First-principles data

* Al1 As2 B1 (R3m): LAK calculated bandgap energy 0.99 eV
* cubic Laves phase YNi2: GGA-PBEsol unscreened plasma energy averaged over polarisation directions 2.846 eV, product of resistivity and electron mean free path, averaged over directions 24.44 10⁻¹⁶ Ω m²